Computed values

We ran r²SCAN on a Zn atom (bonded to 4 O; 3.77 Å from the defect) at an O vacancy holding two H (charge +2; as one H on metal and a hydroxyl; the missing O was bonded to 1 Ga and 2 Zn; nearest metals Ga at 1.7 Å, Zn at 2.1 Å, Zn at 2.1 Å, Zn at 2.9 Å and Zn at 3.8 Å) in amorphous Ga-Zn mixed oxide with a molar Ga-to-Zn ratio of 1:1 (remark: not checked against measurements; a learned potential made the glass; without the cell's charged background, about 0.2 eV higher per unit of positive charge; with the core hole its sign may differ) and found that its initial-state Zn 1s binding-energy shift (relative to its element's mean in the defect-free film) is -0.10 eV and its initial-state Zn 1s binding-energy shift (relative to the same atom without the defect) is 0.08 eV.